Calculated properties

| crystal | system | theory | remark | activation energy of the vacancy hop relative to that of W itself (difference in barriers minus vacancy binding) [eV] |
|---|---|---|---|---|
| Ge on W's site in amorphous W36Si14N50 | mean over sites | RPBE on r2SCAN geometries | not checked against measurements; a learned potential made the glass; some hops end in hardly any well; only 1 site gave a value; sites were chosen for an easy hop of the host's atom | -0.96 |